BO* dissociation to B* and O* on the Ir(111) surface
functional: r2SCAN+rVV10//rev-vdW-DF2
remark: the same calculation in rev-vdW-DF2 missed its lab check
barrier height from the adsorbed reactant to the transition state: 2.18 eV